Calculated properties

compound & space group & system & functional & result \\
\hline
FeCoAl2 & P4/mmm, No. 123 & Hg(Al), doped with 25% mercury and biaxially strained by +2.25% in the (001) plane & PBEsol+DMFT & largest long-lived d-shell local moment in the paramagnetic state 0.969 μ_B; largest instantaneous d-electron local moment 1.889 μ_B \\
Cu3V2O8 & P-1 & Ge substituting for V, 1 in 4 & HSE & unit-cell edge length a 5.060 Å; lattice parameter b 5.614 Å; length of lattice vector c 6.503 Å; mean distance between the dopant and its 4 nearest neighbours 1.761 Å; ΔV/V (per-atom volumes) -3.005 % \\